DFT results

TM run on Cs3La3Te2S4 (P1) finished: CsLaTe₂–CsLaS₂ mixing energy (R3m endmembers as reference) = 30.39 meV/atom